gas-phase reaction Ru(C6H6)(chd) → Ru(chd) + C6H6, chd: 1,3-cyclohexadiene / a collision-limit estimate on CCSD(T)//PBE0-D3(BJ) with Lindemann falloff (remark: not checked against measurements) / log10 of the upper limit to the rate constant in s⁻¹ at 300 °C in 100 Pa of N2: -11.3
elementary step Nb(CH3)3Cl2* + * → Nb(CH3)2Cl2* + CH3* on Si-terminated NbSi2(10-12) / harmonic transition-state theory on r²SCAN+rVV10//rev-vdW-DF2 (remark: the same calculation in rev-vdW-DF2 missed its lab check on barriers; the surface itself rearranges) / 300 °C reverse rate constant per site at unit coverages, log10(k/s⁻¹): -4.2
hydrogen interstitial (H_i) in a-In-Ga-Zn-O with In:Ga:Zn = 3:1:1, 168-atom model no. 6, EF = E_CBM, chemical potential from ½H2 / HSE06 (relaxed in HSE06) (remark: a learned potential made the glass; not checked against measurements) / formation energy at the most stable site in charge state +1: -1.22 eV / energy of formation at the most favourable site (charge -1, only the hydride included at -1): 1.06 eV / lowest formation energy over all sites for a hydroxyl next to two trapped electrons at charge -1: -0.03 eV
clean W(110), reaction CF3C2H4SH → C3H4F3S* + H* (by S-H scission), cell footprint 1.13 nm², gas pressure set to 10 Pa / transition-state theory on optB88-vdW//r²SCAN+rVV10 (remark: r2SCAN+rVV10 missed its lab check on sticking probabilities; an upper limit; no saddle was found) / log10(net TOF / s⁻¹) at 150 °C, without competing reactions: 4.4 / log10(net TOF / s⁻¹) at 250 °C, without competing reactions: 4.3 / log10(net TOF / s⁻¹) at 350 °C, without competing reactions: 4.3 / log10(net TOF / s⁻¹) at 450 °C, without competing reactions: 4.2
HCOOH on an initially clean (010) face of NiSi, orthorhombic Pnma cell, shortest axis b, not dissociated, surface concentration 0.89E14 cm-2 / r²SCAN+rVV10 (remark: the thin slab distorts; the surface is metastable, as it has a lower form) / shortest interfacial O-Ni bond, adsorbate O to substrate Ni: 2.08 Å / shortest interfacial C-Si bond, adsorbate C to substrate Si: 1.98 Å / shortest interfacial O-Si bond, adsorbate O to substrate Si: 1.69 Å / largest Δd(C-O) on adsorption: 0.192 Å / largest Δd(C-H) on adsorption: -0.006 Å / largest Δd(O-H) on adsorption: -0.001 Å
the gas-phase reaction AlEt3(thf) → AlEt3 + THF, thf: tetrahydrofuran / a collision-limit estimate on ωB97M-V//PBE0-D3(BJ) (remark: not checked against measurements) / log10(k∞,max/s⁻¹) at 200 °C: 8.0 / log10(k∞,max/s⁻¹) at 300 °C: 9.9 / log10(k∞,max/s⁻¹) at 400 °C: 11.2
Si(111) capped by a monolayer of H, one on each topmost Si, etch step (*Si)GeH2(OH) + HF(g) → *SiH + GeH2F(OH)(g) (HF breaking the last Ge-Si back bond), 1.15 nm^2 surface supercell / r²SCAN+rVV10 / change in zero-point energy from the adsorbed state to the transition state: -0.15 eV / difference in zero-point vibrational energy between the transition state and the separated reactants: -0.06 eV / ΔZPE of adsorption before reaction: 0.09 eV / zero-point energy correction to the reaction energy, from separated reactants to separated products: 0.00 eV
amorphous indium zinc oxide with an atomic In:Zn ratio of 5:1, O atom (bonded to 3 In and 1 Zn at 2.15 to 2.39 Å), defect-free, melt-quenched sample 2 / HSE06 on r²SCAN geometries (remark: such values missed their lab check; a learned potential made the glass) / ¹⁷O quadrupolar coupling constant C_Q: 1.72 MHz
surface step CHOH(ads) → CH(ads) + OH(ads) on CsCl-structured RuSi(110) with mixed Ru/Si termination / harmonic transition-state theory on rev-vdW-DF2 (remark: this method missed its lab check on barriers) / log₁₀ of the forward rate constant kf (s⁻¹) at 200 °C: 4.6 / log₁₀ of the forward rate constant kf (s⁻¹) at 300 °C: 6.0 / log₁₀ of the forward rate constant kf (s⁻¹) at 400 °C: 6.9 / 300 °C reverse rate constant per site at unit coverages, log10(k/s⁻¹): 1.1
baddeleyite-type HfO2, complex of the O self-interstitial and Si incorporated on the Hf sublattice, q = 0, 4-coordinate O site, point group C1 / PBEsol at r²SCAN's lattice / O-O bond distance at the defect site: 1.435 Å / average distance between the defect Si atom and 2 neighboring O atoms: 1.711 Å
a-In–Ga–Zn–O with cation ratio In:Ga:Zn = 1:3:6, O atom (bonded to 2 In, 1 Ga and 1 Zn; 3.44 Å from the defect) at an O vacancy (charge 0; the missing O was bonded to 1 In, 1 Ga and 1 Zn; nearest metals Ga at 1.7 Å, In at 1.8 Å, Zn at 2.5 Å, Zn at 3.3 Å and Zn at 3.5 Å) / LAK on r²SCAN geometries (remark: such values missed their lab check; a learned potential made the glass) / ¹⁷O quadrupolar coupling constant C_Q: 5.31 MHz
Pca2₁ Hf0.25Zr0.75O2 with an uncompensated oxygen-vacancy concentration of 3.12% of the O sublattice, stress-free, one Zr24Hf8O62 SQS, monodomain, 1 = long axis, 3 = polarization direction with fluorite as the nonpolar reference / LDA (remark: not checked against measurements) / elastic constant C11: 397 GPa / elastic constant C22: 380 GPa / elastic constant C33: 336 GPa / elastic constant C23: 125 GPa / elastic constant C13: 126 GPa / elastic constant C12: 168 GPa
bare Mo(110), reaction AcOH → C2H3O2* + H* (by C-H scission; AcOH = acetic acid), 1.12 nm² cell / optB88-vdW//r²SCAN+rVV10 (remark: not checked against measurements) / ΔE, separated reactants → adsorbed products, annealed surface: -1.83 eV
OH-covered a-Ta2O5 with 4.7 OH nm⁻², reaction O-Hf(NEtMe)3* + H2O → O-Hf(NEtMe)2(OH)* + HNEtMe (co-reactant's ligand exchange; following O-H* + Hf(NEtMe)4 → O-Hf(NEtMe)3* + HNEtMe; the grafted Hf is bonded to one O and one OH of the surface), periodic surface cell, 1.27 nm² / transition-state theory on rev-vdW-DF2//r²SCAN+rVV10 (remark: r2SCAN+rVV10 missed its lab check on barriers; a barrierless path may exist; a higher saddle may lie on the way; one patch of a glass that a learned potential made) / log10 k_ads→TS (k in s⁻¹) at 300 °C: 6.0 / log10 k_ads→TS (k in s⁻¹) at 400 °C: 7.0
amorphous TiO2 film surface with an areal OH density of 4.1/nm², reaction O-[C3H9Si]* + Hf(NMe2)4 → O-Hf(NMe2)3* + [C3H9Si]NMe2 (Hf(NMe2)4 = tetrakis(dimethylamido)hafnium) at a full inhibitor layer of (dimethylamino)trimethylsilane (bound by SiMe3(NMe2) + H* → SiC3H9* + C2H7N; 3.4 per nm²), less one molecule per cell,, simulation cell cross-section 1.46 nm² / r²SCAN+rVV10 (remark: not checked against measurements; an unconfirmed saddle; one patch of a glass that a learned potential made) / transition-state energy referenced to the reactants at infinite separation: 0.94 eV / activation barrier from the adsorbed state: 1.90 eV
amorphous SiO2 film surface with an areal OH density of 4.1/nm², reaction [C11H19O2]* + HfCp(NMe2)3 → NMe2* + [C11H19O2]Hf(C5H5)(NMe2)2* (HfCp(NMe2)3 = (cyclopentadienyl)tris(dimethylamido)hafnium) at a full inhibitor layer of 2,2,6,6-tetramethyl-3,5-heptanedione (enol) (bound by Hthd + OH* → C11H19O2* + H2O; 1.4 per nm²), less one molecule per cell,, cell footprint 1.45 nm², gas pressure set to 10 Pa / transition-state theory on rev-vdW-DF2//r²SCAN+rVV10 (remark: not checked against measurements; an unconfirmed saddle; one patch of a glass that a learned potential made; the slab has a lower form; with estimated vibrations) / log10 k_fwd (k_fwd in s⁻¹, adsorbed reactant) at 250 °C: -19.6